Computed values

Compound; Space group; Case; Method; Remark; Result
rhombohedral BaZnS₂O₈; R-3, no. 148; -; MACE-MPA-0 (machine-learned potential); -; V/N 13.3 A^3/atom
triclinic MgCdSn₂P₂As₂; P1, no. 1; uniaxially strained by +3% along [100]; HSE06 hybrid DFT; -; computed band-gap energy 1.11 eV
tetragonal Pd₄ZnGaP; P4/mmm, no. 123; -; DFT (PBEsol); -; bulk modulus B 171 GPa
trigonal TiSi₄C₅; P3m1, no. 156; -; r2SCAN meta-GGA; -; "lowest optical phonon frequency at Γ (imaginary shown as negative) 99.15 cm^-1; average high-frequency dielectric constant 8.637; polarization-averaged long-wavelength refractive index 2.939"
monoclinic Na₂HfZr₃N₆; Cm, no. 8; -; DFT (PBEsol); -; "average high-frequency dielectric constant 8.088; polarization-averaged long-wavelength refractive index 2.844"
tetragonal Ti₂Pt₂TlSb; I-42d, no. 122; -; DFT (PBEsol); -; Debye characteristic temperature from elastic data 262.6 K
orthorhombic K₂AuAs; Cmcm, no. 63; -; DFT (PBEsol); doubtful; static dielectric constant 13.2
tetragonal strontium carbide; -; biaxially strained by -1.5% in the (001) plane; PBEsol+D3(BJ); -; "elastic strain energy 3.536 meV per atom; mean in-plane normal stress in the tension-positive convention -2.173 GPa"
orthorhombic SrScInO₄; Cmc2₁, no. 36; -; r²SCAN+D3(BJ)-ATM; doubtful: it includes the strain energy of another functional's geometry; mixing energy relative to SrSc₂O₄ and SrIn₂O₄ in the Cmcm structure 15.07 meV per atom
tetragonal Ag₂GaBO₄; I-4, no. 82; biaxially strained by +0.75% in the (001) plane; DFT (PBEsol); -; "elastic strain energy 0.456 meV per atom; mean in-plane normal stress in the tension-positive convention 0.862 GPa"
rhombohedral Sn₆PbSi₃; R3m, no. 160; -; PET-OMAD-S (machine-learned potential); without LO-TO splitting; highest Γ-point phonon frequency 331 cm^-1
orthorhombic Sc₂AgZn; Cmcm, no. 63; -; r2SCAN meta-GGA; -; E_form -0.35 eV atom⁻¹
trigonal AuPd₄In; P3m1, no. 156; -; r2SCAN meta-GGA; -; intrinsic resistivity at 300 K 19.9 uOhm cm
trigonal lanthanum oxytelluride; P-3m1, no. 164; -; MACE-MPA-0 (machine-learned potential); -; lowest optical phonon frequency at Γ (imaginary shown as negative) 82.43 cm^-1
cubic ErPtBi; F-43m, no. 216; -; HSEsol; -; computed band-gap energy 0.00 eV
GeSbSe3; R-3; -; HSE06+D3(BJ); -; V/N 25.2 A^3/atom
tetragonal KNa₂SbO₄; I-42m, no. 121; -; HSE06+BSE; -; "Eb (lowest direct exciton) 1.470 eV; excitation energy of the lowest-lying bright excitonic state 3.563 eV; real part of the complex refractive index at 589 nm with excitonic effects 1.847"
trigonal AcScTeO₆; P312, no. 149; -; HSE12+SOC; -; computed band-gap energy 5.23 eV
rhombohedral ScCuOS; R-3m, no. 166; -; TASK; -; computed direct band gap 2.317 eV
rhombohedral Ge₂InSbSe₅; R3m, no. 160; -; rVV10; -; "arithmetic mean of the Voigt and Reuss shear moduli 12.64 GPa; Hill-averaged Young's modulus 34.00 GPa; elastic stiffness coefficient c11 70.27 GPa; elastic stiffness coefficient c12 33.23 GPa; elastic stiffness coefficient c13 23.04 GPa; elastic stiffness coefficient c33 42.89 GPa"
monoclinic TiV₂C₂N; C2, no. 5; -; SOGGA11; -; V/N 9.4 A^3/atom
LaFe2C2; I4/mmm; -; DFT (PBEsol); -; "elastic stiffness coefficient c33 243.2 GPa; elastic stiffness coefficient c44 67.14 GPa; Voigt-Reuss-Hill Poisson ratio ν_VRH 0.273; speed of sound (longitudinal, polycrystalline) 6.194 km s⁻¹; polycrystalline shear wave velocity 3.459 km s⁻¹; Debye characteristic temperature from elastic data 500.7 K"
CuPt-ordered InAlP₂; -; biaxially strained by -2% in the (0001) plane; GFN1-xTB (tight binding); without LO-TO splitting; highest Γ-point phonon frequency 381 cm^-1
orthorhombic Ba₂Bi₂O₅; Ima2, no. 46; lattice parameters set to Ba₂In₂O₅ values; DFT (PBEsol); without LO-TO splitting; highest Γ-point phonon frequency 635 cm^-1